tetragonal niobium trialuminide (space group I4/mmm), aluminum atoms randomly occupying niobium lattice sites, D022 structure, 6.2 per 100 lattice sites, or 25% of the Nb sites
functional: GGA-PBEsol
minimum Nb–Nb nearest-neighbor distance: 3.71 angstrom
shortest Nb–Al distance: 2.67 angstrom
minimum Al–Al nearest-neighbor distance: 2.68 angstrom

hexagonal niobium disilicide (space group P6₂22), anti-site disordering, long-range order parameter 0.90, where 1 is ordered and 0 random
functional: GGA-PBEsol
minimum Nb–Nb nearest-neighbor distance: 2.61 angstrom
shortest Nb–Si distance: 2.48 angstrom
minimum Si–Si nearest-neighbor distance: 2.39 angstrom